DFT results

According to PBE0-D3(BJ)//ωB97X-D3(BJ), the reactant-complex minimum on the gas-phase potential energy surface for the protolysis RuCl4 + (CH3)2NNH2 → Ru(CH3N(CH3)NH)Cl3 + HCl (multiplicity: singlet) (remark: not checked against measurements; a ground state's spin is unsure) has a ΔH(298 K) relative to separated reactants of -116.0 kJ mol⁻¹.
According to ωB97M-V//ωB97X-D3(BJ), the reactant complex of the gas-phase abstraction Cu(Me-amd) + CH3 → Cu(CH3NC(CH2)NCH3) + CH4 (doublet; Me-amd: N,N'-dimethylacetamidinate) (remark: not checked against measurements) has a ΔH(298 K) relative to separated reactants of -105.2 kJ mol⁻¹.